alpha-Al2O3 (R-3c), C on Al's site next to a vacancy of O, charge 0, spin 1/2, about C1 symmetry, nucleus: Al with 5 O at 1.85 to 2.00 Å and 1 C at 2.23 Å, 2.23 Å from the atom with the most spin / PBEsol on HSE06 geometries (remark: this charge is never the stable one; the sign means little, as η is near 1) / quadrupole coupling eQVzz/h of ²⁷Al -3.90 MHz
interstitial O near the interface of amorphous Al2O3 on amorphous InGa3Zn2O8, 6.4 Å into the amorphous InGa3Zn2O8 from interface 2, bonded to 1 O at charge +2, bonded to 1 Ga + 2 In + 1 Zn at charge -2 / HISS (remark: one site in one model; a metastable level in HSE06; the glass itself may hold the carrier; the defect moves or rebonds away from this site; the same calculation in HSE06 missed its lab check) / transition level above valence band of amorphous InGa3Zn2O8 (0/-1) 2.84 eV
monoclinic hafnium oxide (No. 14), point defect W$_\text{Hf}$, charge +1, spin 1/2, about C1 symmetry, nucleus: Hf with 7 O at 2.03 to 2.23 Å, 3.92 Å from the atom with the most spin / DD-PBE0 on HSE06 geometries (remark: hardly checked against measurements for such a metal; the isotropic part lacks core polarization) / isotropic ¹⁷⁷Hf hyperfine coupling a 5.67 MHz / axial ¹⁷⁷Hf hyperfine coupling b (A∥ = a + 2b) 0.36 MHz
amorphous Ga-Zn oxide (Ga:Zn = 5:1), Ga atom (bonded to 4 O at 1.82 to 1.89 Å), defect-free, quenched sample 2 / r²SCAN (remark: such values missed their lab check; a learned potential made the glass; the sign means little, as η is near 1) / quadrupole coupling C_Q of ⁷¹Ga -9.0 MHz / field-gradient asymmetry η 0.90
wurtzite AlN alloyed with Mg and Hf at 16.7% and 16.7% of the cation sites, respectively, (0001) film, equibiaxial strain +1%, one SQS realization, cell contents Al$_{32}$Mg$_{8}$Hf$_{8}$N$_{48}$ / GGA-PBEsol (remark: the same calculation in r2SCAN+rVV10 missed its lab check) / electromechanical coupling kt² 26.9 %
a-SiO$_{2}$ (4.1 OH/nm²), reaction Mo(CO)6 → Mo(CO)5* + CO at a full inhibitor layer of (dimethylamino)trimethylsilane (bound by SiMe3(NMe2) + H* → SiC3H9* + C2H7N; 2.8 per nm²), 1.45 nm² periodic slab, gas held at 10 Pa / transition-state theory on ωB97M-V//r²SCAN+rVV10 (remark: not checked against measurements; one patch of a glass that a learned potential made; the slab has a lower form; with estimated vibrations) / Arrhenius activation energy of the reaction from the adsorbed state (250 °C) 1.91 eV / log10 of the rate constant of the reaction from the adsorbed state in s⁻¹ (250 °C) -6.3 / log10 of the reverse rate constant in s⁻¹ (250 °C) 5.6 / log10 of the reaction probability per collision (250 °C) -18.1
gaseous Zn(OSiMe3)2, name: bis(trimethylsiloxo)zinc / binary-encounter-Bethe (BEB) theory on Hartree-Fock orbitals with an ωB97M-V threshold (remark: not checked against measurements) / peak total electron-impact ionization cross section 27.9 Å² / electron energy at the peak of the ionization cross section 78 eV
pristine W(110), ordered monolayer of the phosphonic acid C6H6F9O3P (R-PO(OH)2 → RPO3H* + ½ H2, R = 1H,1H,2H,2H-perfluorohexyl), areal density 3.54 nm⁻², 1-molecule supercell / BEEF-vdW on rev-vdW-DF2 geometries (remark: not checked against measurements) / reaction energy per molecule (from the uncoated surface and the gas, negative if favourable) -2.59 eV / work function of the uncoated surface 5.06 eV